* amorphous indium zinc oxide with an atomic In:Zn ratio of 5:1, O atom (bonded to 4 In; 3.32 Å from the defect) at interstitial H (charge +1; as a hydroxyl; nearest metals Zn at 2.5 Å, In at 2.6 Å, In at 2.7 Å, In at 2.9 Å and In at 3.1 Å): r2SCAN (remark: such values missed their lab check; a learned potential made the glass) ¹⁷O C_Q -2.06 MHz, η (EFG) 0.76